Computed values

Within r2SCAN+rVV10, a shorted capacitor of wurtzite Al0.67Sc0.33N (0001) between Pd(110) electrodes (8 cation planes thick, ordered alloy with zigzag chains of the rarer cation, fcc Pd strained to fit the film, abrupt single-domain model, at the interface that the polarization points away from) (remark: not checked against measurements; the electrode is strained by up to 5.6%; an electrode reconstructed) is found to have an areal number density of film N to electrode Pd contacts of 9.6 per nm², a minimum distance between N in the film and Pd in the electrode of 2.00 Å, a mean contact distance d(N_film–Pd_electrode) of 2.09 Å, an areal number density of film Al to electrode Pd contacts of 10.9 per nm², a minimum distance between Al in the film and Pd in the electrode of 2.65 Å and a mean contact distance d(Al_film–Pd_electrode) of 2.92 Å.